Task: estimate the HSE06 result for triclinic Bi₇CoAl₄O₁₈ [P1, No. 1].
Answer: computed bandgap 2.70 eV

Q: What does DD-r2SCANH with spin-orbit coupling give for hexagonal BaCO₃ (barium carbonate) [P-62m, No. 189]?
A: The computed bandgap is 7.12 eV.

Q: What does r2SCAN give for orthorhombic NbV₃Pd₈ [Pmmm, No. 47]?
A: The computed bandgap is 0.00 eV.

Task: estimate the r2SCAN+U result for Ni2TiSiO6 [Pm].
Answer: computed bandgap 2.55 eV

Task: estimate the r2SCAN+rVV10 result for rhombohedral Ni₃GeS₅ [R-3m, No. 166].
Answer: computed bandgap 0.08 eV

Q: What does r2SCAN give for Sc2MoO5 [P42/m]?
A: The computed bandgap is 0.53 eV.

Task: estimate the HSE06 result for orthorhombic Rb₂MgHfO₄ [Pnnm, No. 58].
Answer: computed bandgap 5.04 eV

Q: What does G0W0 with spin-orbit coupling give for monoclinic SbBr₃Cl₄ [C2/m, No. 12]?
A: The computed bandgap is 2.95 eV.

Task: estimate the r2SCAN result for trigonal Fe₆CSb₂ [P-3m1, No. 164].
Answer: computed bandgap 0.00 eV

Q: What does PBEsol give for V5Mn4C2 [I4/mmm]?
A: The computed bandgap is 0.00 eV.

Q: What does r2SCAN give for Co6C9H14Se6 [Cm]?
A: The computed bandgap is 0.29 eV.

Q: What does HSE06 give for triclinic ZnCO₃·5H₂O [P-1, No. 2]?
A: The computed bandgap is 6.18 eV.

Task: estimate the r2SCAN+rVV10 result for rhombohedral Tl₂Sb₂Te [R-3m, No. 166].
Answer: computed bandgap 0.00 eV

Task: estimate the r2SCAN+rVV10 result for hexagonal RhMo₂Te₄ [P6₃/mmc, No. 194].
Answer: computed bandgap 0.00 eV

Q: What does r2SCAN+U give for NiFe2O4 [C2/m]?
A: The computed bandgap is 1.61 eV.

Q: What does HSE06 give for monoclinic ThCuSbSe [P2₁/c, No. 14]?
A: The computed bandgap is 0.00 eV.

Task: estimate the HSE06 result for tetragonal CsClO₄ (cesium perchlorate) [I4₁/amd, No. 141].
Answer: computed bandgap 7.70 eV

Task: estimate the HSE06 result for Sr2RuO5 [C2/c].
Answer: computed bandgap 1.73 eV

In the lab, LiF (Fm-3m) shows a band gap of 14.0 eV (rock-salt, approximate).
Task: estimate the HSE06 result for LiF (lithium fluoride).
Answer: computed bandgap 11.67 eV

Q: What does HSE06 give for monoclinic Pb₃Ru₂O₈ [C2, No. 5]?
A: The computed bandgap is 0.64 eV.

Q: What does r2SCAN+rVV10 give for monoclinic PbMgCd₄O₂(OH)₆F₄ [Pm, No. 6]?
A: The computed bandgap is 1.22 eV.

Q: What does r2SCAN give for Zr2VCrAs2 [Immm]?
A: The computed bandgap is 0.00 eV.

Task: estimate the r2SCAN result for orthorhombic LiLu₂TaO₆ [Pmn2₁, No. 31].
Answer: computed bandgap 4.52 eV

Q: What does HSE06 give for hexagonal Cs₃OsO₆ [P6₃/mmc, No. 194]?
A: The computed bandgap is 2.47 eV.